a ZrAuIn(11-20) slab [#186] (9.1 Å film) was studied in TM (remark: doubtful: it includes the strain energy of another functional's geometry), where its γ_surf equals 1.81 J m⁻².

Within PET-OMat-S (machine-learned potential), a nickel(II) telluride(11-20) slab [#160] (15.5 Å film) is found to have a γ_surf of 0.43 J m⁻².

a TiNb3C2As2(11-20) slab [#156] (4.9 Å film) was studied in DFT (PBEsol), where its γ_surf equals 2.50 J m⁻².

The (100) surface of CuTiGe [I4/mmm] (10.8 Å film) was studied in DFT-LDA, where its γ_surf equals 2.44 J m⁻².

a KNaCu2Te2(11-20) slab [#164] (6.6 Å film) was studied in HISS (remark: doubtful: it includes the strain energy of another functional's geometry), where its γ_surf equals 0.42 J m⁻².

a TaNbCN(11-20) slab [#156] (7.4 Å film) was studied in MACE-MPA-0 (machine-learned potential), where its γ_surf equals 2.39 J m⁻².

a WCoNi2(100) slab [#139] (5.2 Å film) was studied in PET-OMat-S (machine-learned potential), where its γ_surf equals 2.95 J m⁻².

Within DFT (r2SCAN), a Fe2Co3Ge(10-10) slab [#164] (3.4 Å film) (remark: doubtful: it includes the strain energy of another functional's geometry) is found to have a γ_surf of 2.62 J m⁻².